## Zn3BeTe4 (I-42m), temperature: 300
r2SCAN+rVV10 results
c-axis phonon thermal conductivity κph at T = 300 K (Boltzmann transport equation, r²SCAN meta-GGA): 15.14 W/m-K